Compound, Space group, System, Functional, Remark, Result
zinc-blende SiGe, F-43m, "interstitial H next to interstitial O, an ordered alloy, charge 0, spin 1/2, about Cs symmetry, nucleus: Ge with 3 Si at 2.38 to 2.39 Å and 1 O at 2.60 Å, with the most spin", DD-PBE0 on HSE06 geometries, this charge is never the stable one, ∫(ρ↑ − ρ↓) dV over the atom's Voronoi cell 0.393 electrons
diamond cubic silicon, Fd-3m, "Zn_{i}, charge +1, spin 1/2, about Td symmetry, nucleus: Si with 4 Si at 2.36 to 2.42 Å and 1 Zn at 2.47 Å, 2.47 Å from the atom with the most spin, mean of 4 alike", PBEsol on HSE06 geometries, probably depends on the cell's size, ∫(ρ↑ − ρ↓) dV over the atom's Voronoi cell 0.024 electrons
low quartz (silica), -, "P_{Si}-Vac_{O} pair, charge 0, spin 1/2, about C1 symmetry, nucleus: Si with 3 O at 1.64 Å, with the most spin", HSE, -, ∫(ρ↑ − ρ↓) dV over the atom's Voronoi cell 0.417 electrons; Ns↑ − Ns↓ in the atom's PAW sphere 0.104 electrons; p-orbital spin population in the atom's PAW sphere 0.114 electrons; integrated d spin density inside the atomic PAW sphere 0.011 electrons
3C-SiC, F-43m, "vacancy of C next to a vacancy of Si, 3C polytype, charge 0, spin 1, about C3v symmetry, nucleus: Si with 4 C at 1.83 to 1.91 Å, 1.83 Å from the atom with the most spin, mean of 6 alike", PBEsol on HSE06 geometries, -, ∫(ρ↑ − ρ↓) dV over the atom's Voronoi cell 0.015 electrons
diamond-cubic germanium, Fd-3m, "Vac_{Ge}-Vac_{Ge} pair, at the measured lattice, charge -2, spin 1, about C2h symmetry, nucleus: Ge with 4 Ge at 2.45 to 2.49 Å, 4.41 Å from the atom with the most spin, mean of 2 alike", r2SCAN on HSE06 geometries, the ground state is unsure; probably depends on the cell's size, ∫(ρ↑ − ρ↓) dV over the atom's Voronoi cell 0.013 electrons
monoclinic hafnium oxide, -, "Cu_{i}, charge 0, spin 1/2, about C1 symmetry, nucleus: Hf with 7 O at 2.05 to 2.24 Å, 4.83 Å from the atom with the most spin", PBEsol on HSE06 geometries, this charge is never the stable one, ∫(ρ↑ − ρ↓) dV over the atom's Voronoi cell 0.014 electrons
β-silicon nitride, P63/m, "Al_{Si}, charge 0, spin 1/2, about Cs symmetry, nucleus: Si with 4 N at 1.69 to 1.76 Å, 3.45 Å from the atom with the most spin, mean of 2 alike", PBEsol on HSE06 geometries, -, ∫(ρ↑ − ρ↓) dV over the atom's Voronoi cell 0.001 electrons
3C-gallium phosphide, -, "Vac_{Ga}, charge -2, spin 1/2, about C3v symmetry, nucleus: Ga with 4 P at 2.36 to 2.39 Å, 2.36 Å from the atom with the most spin, mean of 3 alike", PBEsol on HSE06 geometries, -, ∫(ρ↑ − ρ↓) dV over the atom's Voronoi cell 0.012 electrons
beta-gallium oxide, -, "Mn_{Ga}, charge 0, spin 2, on the Ga site with 6 O at a mean 2.00 Å, about C1 symmetry, nucleus: Mn with 6 O at 1.92 to 2.21 Å, part of the defect and with the most spin", HSE, -, ∫(ρ↑ − ρ↓) dV over the atom's Voronoi cell 3.775 electrons; Ns↑ − Ns↓ in the atom's PAW sphere 0.022 electrons; p-orbital spin population in the atom's PAW sphere 0.027 electrons; integrated d spin density inside the atomic PAW sphere 3.712 electrons
monoclinic ZrO2, P21/c, "C on O's site next to a vacancy of O, charge -1, spin 1/2, on the O site with 4 Zr at a mean 2.21 Å and the O site with 3 Zr at a mean 2.09 Å, about C1 symmetry, nucleus: Zr with 5 O at 2.07 to 2.32 Å and 1 C at 2.10 Å, 3.47 Å from the atom with the most spin", DD-PBE0 on HSE06 geometries, -, ∫(ρ↑ − ρ↓) dV over the atom's Voronoi cell 0.165 electrons
zincite (zinc oxide), -, "Cu_{Zn}-Vac_{Zn} pair, charge -1, spin 1, about Cs symmetry, nucleus: Cu with 4 O at 1.82 to 1.93 Å, part of the defect and with the most spin", HSE, -, ∫(ρ↑ − ρ↓) dV over the atom's Voronoi cell 0.982 electrons; Ns↑ − Ns↓ in the atom's PAW sphere -0.006 electrons; p-orbital spin population in the atom's PAW sphere 0.012 electrons; integrated d spin density inside the atomic PAW sphere 0.960 electrons
HfZrO4, Pc, "C on O's site next to a vacancy of O, polar orthorhombic phase, Hf and Zr in alternate (001) planes, charge -1, spin 1/2, on the O site with 1 Hf and 2 Zr at a mean 2.11 Å and the O site with 2 Hf and 2 Zr at a mean 2.19 Å, about C1 symmetry, nucleus: Hf with 5 O at 2.08 to 2.21 Å and 1 C at 2.12 Å, 3.93 Å from the atom with the most spin", HSE, this charge is never the stable one, ∫(ρ↑ − ρ↓) dV over the atom's Voronoi cell 0.134 electrons; Ns↑ − Ns↓ in the atom's PAW sphere 0.001 electrons; p-orbital spin population in the atom's PAW sphere 0.003 electrons; integrated d spin density inside the atomic PAW sphere 0.052 electrons
tetragonal rutile tin dioxide, -, "Si_{Sn}, charge +1, spin 1/2, about C2v symmetry, nucleus: Si with 5 O at 1.74 to 1.82 Å, part of the defect, 2.13 Å from the atom with the most spin", PBEsol on HSE06 geometries, -, ∫(ρ↑ − ρ↓) dV over the atom's Voronoi cell -0.008 electrons
α-Al2O3, R-3c, "Zn on Al's site, charge 0, spin 1/2, about C1 symmetry, nucleus: Al with 6 O at 1.85 to 1.96 Å, 1.89 Å from the atom with the most spin", DD-PBE0 on HSE06 geometries, -, ∫(ρ↑ − ρ↓) dV over the atom's Voronoi cell -0.004 electrons